Calculated properties

LAK on r2SCAN geometries run on amorphous InGaZnO₄, O atom (bonded to 1 In and 3 Zn; to 1 Ga and 3 Zn without the defect; 3.41 Å from the defect) at interstitial H (charge -1; as a hydroxyl; nearest metals Ga at 2.2 Å, Zn at 2.3 Å, Ga at 2.7 Å, Ga at 2.7 Å and In at 3.0 Å) (remark: such values missed their lab check; a learned potential made the glass; metals trap two of the electrons, and in HSE06 such forms are almost never as stable as charge +1) finished: ¹⁷O NMR quadrupolar coupling parameter C_Q = -2.70 MHz
HSE06 on r2SCAN geometries run on amorphous phase of In-Ga-Zn-O with 2:2:1 cation stoichiometry, O atom (neighbours In at 2.08 Å (which has 5 O), In at 2.08 Å (6 O), In at 2.11 Å (5 O); 2.6 Å from the defect) at interstitial H (charge -1; as H on metal; nearest metals In at 1.9 Å, In at 2.0 Å, Ga at 2.6 Å, Ga at 3.1 Å and In at 3.1 Å) (remark: such values missed their lab check; a learned potential made the glass; usually not the lowest form at this charge) finished: ¹⁷O NMR quadrupolar coupling parameter C_Q = 4.67 MHz, asymmetry parameter η of the electric field gradient tensor = 0.59
LAK on r2SCAN geometries run on amorphous oxide of In and Zn in the atomic ratio 1:3, O atom (bonded to 4 Zn; 3.62 Å from the defect) at interstitial H (charge +1; as a hydroxyl; nearest metals Zn at 2.4 Å, Zn at 2.5 Å, Zn at 2.5 Å, Zn at 2.5 Å and In at 2.6 Å) (remark: such values missed their lab check; a learned potential made the glass) finished: ¹⁷O NMR quadrupolar coupling parameter C_Q = 2.96 MHz
r2SCAN with semicore states run on amorphous In-Ga-Zn oxide (In:Ga:Zn = 10:1:1), O atom (bonded to 3 In at 2.06 to 2.19 Å), defect-free, quenched sample 2 (remark: such values missed their lab check; a learned potential made the glass) finished: ¹⁷O NMR quadrupolar coupling parameter C_Q = 5.84 MHz
r2SCAN with semicore states run on amorphous phase of In-Ga-Zn-O with 4:2:3 cation stoichiometry, O atom (bonded to 1 In and 3 Zn at 1.93 to 2.25 Å), defect-free, melt-quenched sample 6 (remark: such values missed their lab check; a learned potential made the glass; the sign means little, as η is near 1) finished: ¹⁷O NMR quadrupolar coupling parameter C_Q = 2.15 MHz
r2SCAN run on amorphous phase of In-Ga-Zn-O with 5:1:3 cation stoichiometry, O atom (bonded to 1 In, 1 Ga and 1 Zn at 1.96 to 2.04 Å), defect-free, melt-quenched sample 3 (remark: such values missed their lab check; a learned potential made the glass) finished: ¹⁷O NMR quadrupolar coupling parameter C_Q = 4.85 MHz, asymmetry parameter η of the electric field gradient tensor = 0.45